At the DFT (HSE06) level, AlVO3 (aluminum vanadium oxide) [#148] (start: HSE06) shows an Eg (HSE06 starting point for G₀W₀) of 2.48 eV.